Simulation summary

Crystal	Theory	Remark	Reaction energy with each species adsorbed separately [eV]
formation of adsorbed CH3CHCH2 from Ni(CH2CHCH2)* and H*, leaving Ni*, on Al/Ni-terminated NiAl(110)	RPBE//rev-vdW-DF2	this method puts whole depositions too far uphill	0.71
the reaction WCl5* + SiH3* → WCl4* + SiH3Cl* on W(110)	RPBE//rev-vdW-DF2	this method puts whole depositions too far uphill	-0.19